First-principles data

The etch step (*Ge)2(*GeH)GeF + HF(g) → (*Ge)2GeF2 + *GeH2 (HF breaking the Ge-Ge dimer bond) on germanium (100) surface in the 2×1 reconstruction with one hydrogen atom at each end of every dimer (cell area 1.28 nm²) was studied in r²SCAN+rVV10, where its ZPE correction to E_a (adsorbed state → TS) equals -0.07 eV. The reaction Ga(C2H5)3(g) → Ga(C2H5)2* + C2H5* (dissociative adsorption; Ga(C2H5)2 goes to the In adatom and C2H5 to the In rest atom) at an adatom and the nearest rest atom (bare In and bare In) on InN (0001) surface, 2×2, In adatoms, otherwise adsorbate-free (1.30 nm² supercell) was studied in r²SCAN+rVV10, where its zero-point vibrational energy (ZPVE) correction to the barrier height, measured from the adsorbed state equals -0.03 eV, its ZPE correction to the apparent activation barrier, measured from the separated reactants equals -0.04 eV, its ZPE correction to the adsorption energy of the unreacted adsorbed state equals -0.01 eV and its ΔE_ZPE of the product state, referenced to the separated reactants equals -0.01 eV. The reaction O-H* + ZrCp(NMe2)3 → O-Zr(C5H5)(NMe2)2* + HNMe2 (first ligand exchange) on (010)-oriented β-Ga2O3 with a hydroxylated surface, 5.8 terminal and 5.8 bridge-bonded OH per nm² (1.37 nm² supercell) was studied in r²SCAN+rVV10, where its zero-point vibrational energy (ZPVE) correction to the barrier height, measured from the adsorbed state equals -0.06 eV, its ZPE correction to the apparent activation barrier, measured from the separated reactants equals -0.05 eV, its ZPE correction to the adsorption energy of the unreacted adsorbed state equals 0.01 eV and its zero-point vibrational contribution to the energy of reaction, from isolated reactants to isolated products equals 0.01 eV. The reaction H(g) + SiH2Cl* → SiH2* + HCl(g) (abstraction by a radical) at a surface C atom on diamond (111) (H-terminated apart from the reacting site) (C-H at a neighbouring site, 0.88 nm² periodic surface cell) was studied in r²SCAN+rVV10, where its zero-point vibrational energy (ZPVE) correction to the barrier height, measured from the adsorbed state equals 0.00 eV, its ZPE correction to the apparent activation barrier, measured from the separated reactants equals 0.02 eV, its ZPE correction to the adsorption energy of the unreacted adsorbed state equals 0.02 eV and its zero-point vibrational contribution to the energy of reaction, from isolated reactants to isolated products equals 0.08 eV. The etch step (*N)2(*NH)SiF + HCl(g) → (*N)(*NH)SiClF + *NH (HCl breaking the Si-N back bond (to *N)) on F/NH-terminated a-Si3N4 (4.3 F/nm², 4.3 NH/nm²) (1.16 nm² slab cell, reaction at the Si with starting bonds of 1.59 Å to F and 1.69, 1.80 and 1.84 Å to N, of which the 1.80 Å one is cleaved) was studied in r²SCAN+rVV10 (remark: one patch of a glass that a learned potential made; one site of one small amorphous model; the surface is metastable, as it has a lower form), where its ZPE correction to E_a (adsorbed state → TS) equals 0.07 eV, its change in zero-point energy from the separated reactants to the transition state equals 0.12 eV and its zero-point energy correction to the adsorption energy prior to reaction equals 0.05 eV. Within r²SCAN+rVV10, the ligand transfer F* + TiBr4 → Br* + TiFBr3, which hands Br to a top Li atom (originally bonded to 5 F) on LiF(100) slab (1.18 nm² supercell) (remark: the saddle covers only part of the step) is found to have a zero-point energy correction to the activation barrier, measured from the initial state of the path of -0.02 eV and a zero-point vibrational energy correction to the TS energy, with separated reactants as the zero of energy of -0.01 eV. Within r²SCAN+rVV10, the reaction B(CH3)3(g) → B(CH3)2* + CH3* (dissociative adsorption) at the two atoms of one dimer (bare Si and bare Si) on otherwise H-passivated 3C-SiC(001)-2×1 (1.52 nm² supercell) is found to have a zero-point vibrational energy (ZPVE) correction to the barrier height, measured from the adsorbed state of -0.01 eV, a ZPE correction to the apparent activation barrier, measured from the separated reactants of -0.02 eV, a ZPE correction to the adsorption energy of the unreacted adsorbed state of -0.02 eV and a ΔE_ZPE of the product state, referenced to the separated reactants of 0.05 eV. Within r²SCAN+rVV10, the etch step (*Ge)GeCl3 + *Ge-Cl → *Ge + *Ge + GeCl4(g) (GeCl4 leaving, with a neighbour's Cl; once the site has reacted with 2 Cl2) on Si0.5Ge0.5(100)-(2×1), with one Cl on each dimer atom (at a site where one Ge atom starts bonded to Cl at 2.17, Cl at 2.17, Cl at 2.18, Ge at 2.57 Å, 1.22 nm² cell) (remark: includes the strain of a crowded layer; one random arrangement of the alloy) is found to have a zero-point correction to the activation barrier (from an intermediate) of -0.01 eV and a ΔZPE for the step to the separated products of -0.04 eV. The reaction O-Al(NMe2)2* + NH3 → O-Al(NH2)(NMe2)* + HNMe2 (co-reactant's ligand exchange; following O-H* + Al(NMe2)3 → O-Al(NMe2)2* + HNMe2; the grafted Al is bonded to one O and one OH of the surface) on α-cristobalite SiO2(101) with 4.9 single silanols per nm² (1.63 nm² cell) was studied in r²SCAN+rVV10 (remark: the saddle covers only a later part of the step), where its ΔZPE (adsorbed reactants → transition state) equals -0.09 eV and its ZPE(TS) − ZPE(separated reactants) equals 0.05 eV. Within r²SCAN+rVV10, the reaction O-H* + (O)2MoCl3* → (O)3MoCl2* + HCl (later ligand exchange; following O-H* + MoCl5 → O-MoCl4* + HCl and then O-H* + O-MoCl4* → (O)2MoCl3* + HCl; the grafted Mo is bonded to two O and one OH of the surface) on hydroxylated α-Al2O3(0001) with 15.3 bridging OH/nm² (1.37 nm² supercell) is found to have a zero-point correction to the activation barrier of -0.09 eV and a zero-point vibrational contribution to the energy of reaction to the separated products of -0.17 eV. The reaction H2S → SH* + H* (dissociative adsorption) on bare monoclinic WO3(001) (1.08 nm² cell) was studied in r²SCAN+rVV10, where its zero-point vibrational energy (ZPVE) correction to the barrier height, measured from the adsorbed state equals -0.04 eV, its ZPE correction to the apparent activation barrier, measured from the separated reactants equals 0.05 eV, its ZPE correction to the adsorption energy of the unreacted adsorbed state equals 0.09 eV and its ΔE_ZPE of the product state, referenced to the separated reactants equals 0.12 eV. Within r²SCAN+rVV10, the etch step *OH + *OH → *O + H2O(g) (H2O forming from OH and a neighbouring OH; once the site has reacted with 2 HF) on clean IrO2(110) surface (1.20 nm² supercell) (remark: the initial surface may have a lower form) is found to have a zero-point correction to the activation barrier of -0.19 eV. The reaction Si-H* + CoCp2 → Si-C5H5* + CoH(C5H5) (ligand's swap with surface hydrogen) on Si(100) (2×1) surface with two H per dimer, one on each dimer atom (1.18 nm² supercell) was studied in r²SCAN+rVV10, where its zero-point vibrational energy (ZPVE) correction to the barrier height, measured from the adsorbed state equals -0.02 eV, its ZPE correction to the apparent activation barrier, measured from the separated reactants equals -0.02 eV, its ZPE correction to the adsorption energy of the unreacted adsorbed state equals 0.01 eV and its zero-point vibrational contribution to the energy of reaction, from isolated reactants to isolated products equals -0.05 eV. The ligand transfer F* + Al(CH3)3 → CH3* + AlF(CH3)2, which hands CH3 to a top In atom (originally bonded to 3 O and 3 F; already with 1 CH3 in place of as many F) on fluorinated bixbyite In2O3(111) with 3.4 F/nm² (1.78 nm² supercell) was studied in r²SCAN+rVV10 (remark: other bonds change too; the reagent may bind far more strongly at the surface's O), where its ΔZPE of activation from the adsorbed state equals 0.02 eV. The reaction PH3(g) → PH2* + H* (dissociative adsorption; PH2 goes to the Ga atom and H to the As atom) at two bonded surface atoms (bare Ga and bare As) on −3.0% biaxially strained clean GaAs(110) (1.27 nm² supercell) was studied in r²SCAN+rVV10, where its zero-point vibrational energy (ZPVE) correction to the barrier height, measured from the adsorbed state equals -0.12 eV, its ZPE correction to the apparent activation barrier, measured from the separated reactants equals -0.04 eV, its ZPE correction to the adsorption energy of the unreacted adsorbed state equals 0.08 eV and its ΔE_ZPE of the product state, referenced to the separated reactants equals 0.03 eV. Within r²SCAN+rVV10, the etch step CF4(g) → CF3 (on 2 Zr) + F (on 1 Zr) (CF4 breaking its C-F bond) on clean ZrN(100) surface (1.36 nm² supercell) (remark: its electronic state is in doubt) is found to have a ΔZPE of activation from the adsorbed state of -0.09 eV, a zero-point vibrational energy correction to the TS energy, with separated reactants as the zero of energy of -0.07 eV, a ZPE correction to the adsorption energy before reaction of 0.02 eV and a zero-point contribution to the reaction energy, referenced to the separated reactants and taken to the product of -0.10 eV. The reaction ZnEt2 → ZnEt* + Et* (dissociative adsorption) on RuO2(110) clean surface (1.18 nm² supercell) was studied in r²SCAN+rVV10 (remark: r2SCAN+rVV10's magnetism here may be an artefact), where its zero-point vibrational energy (ZPVE) correction to the barrier height, measured from the adsorbed state equals -0.01 eV, its ZPE correction to the apparent activation barrier, measured from the separated reactants equals 0.01 eV, its ZPE correction to the adsorption energy of the unreacted adsorbed state equals 0.02 eV and its ΔE_ZPE of the product state, referenced to the separated reactants equals 0.02 eV. The ligand transfer O* + Hacnac → O-H* + acnac* (acnac = 4-iminopent-2-en-2-olate), which hands acnac to a top Sn atom (originally bonded to 5 O) on bare rutile SnO2(110) (1.29 nm² cell) was studied in r²SCAN+rVV10 (remark: sensitive to the slab's thickness), where its ΔZPE of activation from the adsorbed state equals -0.12 eV, its zero-point vibrational energy correction to the TS energy, with separated reactants as the zero of energy equals -0.08 eV, its ZPE correction to the adsorption energy before reaction equals 0.04 eV and its zero-point contribution to the reaction energy, referenced to the separated reactants and taken to the product equals 0.02 eV. Within r²SCAN+rVV10, the etch step *AsH + HF(g) → F (on 1 In) + *AsH-H (HF splitting its H-F bond; once the site has reacted with 1 HF) on pristine InAs(110) (cell area 1.57 nm²) (remark: the saddle covers only a later part of the step) is found to have a ZPE correction to E_a (adsorbed state → TS) of -0.07 eV and a change in zero-point energy from the separated reactants to the transition state of -0.04 eV. Within r²SCAN+rVV10, the etch step (*N)(*O)2Si(NH2) + HF(g) + H2O(g) → (*O)2SiF(NH2) + *NH + H2O(g) (HF breaking the Si-N back bond, with H2O as the proton's relay) on non-crystalline Si2N2O with functional groups at areal densities of 1.7 nm⁻² (NH2), 3.4 nm⁻² (OH) and 3.4 nm⁻² (NH) (attack on the 1.72 Å bond of the Si with pre-reaction bonds to O (1.63, 1.64 Å) and N (1.71, 1.72 Å), in a cell of 1.18 nm²) (remark: one patch of a glass that a learned potential made; one site of one small amorphous model; the surface is metastable, as it has a lower form) is found to have a ZPE correction to E_a (adsorbed state → TS) of -0.08 eV, a change in zero-point energy from the separated reactants to the transition state of 0.09 eV and a ZPE correction to the coadsorption energy of both molecules before reaction of 0.17 eV. Within r²SCAN+rVV10, the reaction F* + H* → HF (ligand's removal by adsorbed hydrogen; following HF → F* + H*) on bare Co(0001) facet (0.84 nm² supercell) is found to have a zero-point correction to the activation barrier of -0.11 eV and a zero-point vibrational contribution to the energy of reaction to the separated products of 0.01 eV. Within r²SCAN+rVV10, the etch step *RuBr + *Br → RuBr2(g) (the Ru is an adatom, and takes Br from the terrace) on RuAl(110) surface carrying 1.0 Br atoms per nm² on its terrace (1.00 nm² supercell) (remark: r2SCAN+rVV10's magnetism here may be an artefact) is found to have a zero-point correction to the activation barrier of 0.00 eV. Within r²SCAN+rVV10, the reaction OMe* → H2C=O* + H* (ligand's decomposition on a metal; following MeOH → OMe* + H) on bare Pt(111) (1.07 nm² cell) (remark: its electronic state is in doubt) is found to have a zero-point correction to the activation barrier of -0.18 eV and a ZPE(final state) − ZPE(initial state) of -0.17 eV. The reaction CH3* + H* → CH4(g) (recombinative desorption) at two bonded surface atoms (Ga-CH3 and N-H) on clean GaN(10-10) apart from one Si atom occupying the nearest like top-layer site not bonded to the site (1.32 nm² supercell) was studied in r²SCAN+rVV10, where its zero-point correction to the activation barrier equals -0.15 eV and its zero-point vibrational contribution to the energy of reaction to the separated products equals -0.08 eV. Within r²SCAN+rVV10, the reaction OMe* + H* → MeOH (ligand's removal by adsorbed hydrogen; following MeOH → OMe* + H*) on bare Al(111) facet (1.10 nm² supercell) is found to have a zero-point correction to the activation barrier of -0.04 eV and a zero-point vibrational contribution to the energy of reaction to the separated products of 0.12 eV. Within r²SCAN+rVV10, the ligand transfer F* + Hacac → acac* + HF, which hands acac to a top Al atom (originally bonded to 5 F) on amorphous AlF3 (1.39 nm² supercell) (remark: one site of one small amorphous model) is found to have a ΔZPE of activation from the adsorbed state of -0.08 eV, a zero-point vibrational energy correction to the TS energy, with separated reactants as the zero of energy of -0.05 eV and a ZPE correction to the adsorption energy before reaction of 0.04 eV. The reaction TaCl5 → TaCl4* + Cl* (dissociative adsorption) on TiN(100) clean surface (1.16 nm² supercell) was studied in r²SCAN+rVV10, where its zero-point vibrational energy (ZPVE) correction to the barrier height, measured from the adsorbed state equals -0.01 eV, its ZPE correction to the apparent activation barrier, measured from the separated reactants equals 0.04 eV, its ZPE correction to the adsorption energy of the unreacted adsorbed state equals 0.05 eV and its ΔE_ZPE of the product state, referenced to the separated reactants equals 0.04 eV. The etch step *TiCl2 + HCl(g) → *TiCl2-Cl + H (on 1 O), where Cl is shared with Ti (HCl splitting its H-Cl bond) on chlorinated rutile TiO2(110) surface with 2.6 terminal and 2.6 bridging Cl atoms per nm² (initial bond lengths of one Ti at the site: Ti–O 1.83, 1.84, 1.96, 2.01 Å and Ti–Cl 2.47, 2.50 Å, 1.15 nm² cell) was studied in r²SCAN+rVV10 (remark: includes the strain of a crowded layer; sensitive to the slab's thickness; the saddle covers only a later part of the step), where its ΔZPE of activation from the adsorbed state equals 0.00 eV and its zero-point vibrational energy correction to the TS energy, with separated reactants as the zero of energy equals 0.04 eV. The reaction O-H* + O-AlMe(OiPr)* → (O)2Al(OiPr)* + CH4 (later ligand exchange; following O-H* + AlMe2(OiPr) → O-AlMe(OiPr)* + CH4; the grafted Al is bonded to one O and one OH of the surface) on hydroxylated (0001) surface of hexagonal La2O3 with 10.0 OH groups per nm² (1.20 nm² supercell) was studied in r²SCAN+rVV10, where its zero-point correction to the activation barrier equals -0.11 eV. The reaction O-TiCl3* + H2O → O-TiCl2(OH)* + HCl (co-reactant's ligand exchange; following O-H* + TiCl4 → O-TiCl3* + HCl; the grafted Ti is bonded to two O of the surface) on hydroxylated monoclinic HfO2(-111) surface bearing 2.3 terminal OH and 2.3 bridging OH per nm² (cell area 1.31 nm²) was studied in r²SCAN+rVV10 (remark: the saddle covers only part of the step), where its ΔZPE (adsorbed reactants → transition state) equals -0.05 eV and its ZPE(TS) − ZPE(separated reactants) equals 0.06 eV. The etch step CF4(g) → CF3 (near the surface, with no covalent bond to it) + F (on 1 Ti) (CF4 breaking its C-F bond) on bare TiC(100) (1.21 nm² cell) was studied in r²SCAN+rVV10, where its ΔZPE of activation from the adsorbed state equals -0.10 eV, its zero-point vibrational energy correction to the TS energy, with separated reactants as the zero of energy equals -0.09 eV, its ZPE correction to the adsorption energy before reaction equals 0.02 eV and its zero-point contribution to the reaction energy, referenced to the separated reactants and taken to the product equals -0.08 eV. The reaction GeH4(g) + H* → GeH3* + H2(g) (exchange with a surface group; the molecule's Ge atom gives one of its own H atoms to the leaving group, and takes the surface's) at a surface Sn atom next to Ge on H/Ge(001)-(2×1) (2.56 nm² supercell) was studied in r²SCAN+rVV10, where its zero-point vibrational energy (ZPVE) correction to the barrier height, measured from the adsorbed state equals -0.12 eV, its ZPE correction to the apparent activation barrier, measured from the separated reactants equals -0.09 eV and its ZPE correction to the adsorption energy of the unreacted adsorbed state equals 0.03 eV.